Computed values

Task: estimate the r²SCAN+rVV10 result for the band of the bend of OH bonded to Si (mixed with the Si-O stretch of OH bonded to Si; motion of the slab's own bonds; the 3rd highest in wavenumber of 3 such; one mode per cell) at the reacting site after the step O-Ru(C5H5)(CO)2* + H2O → O-Ru(OH)(CO)2* + CpH (earlier: RuCpEt(CO)2 binds at O-H and loses Et as C2H6) on α-cristobalite SiO2(101) surface with 4.9 single silanol groups per nm² (A_cell = 1.6 nm²) (remark: not checked against measurements; the product may have lower forms).
Answer: infrared band strength per cell for out-of-plane polarisation 2.5 km/mol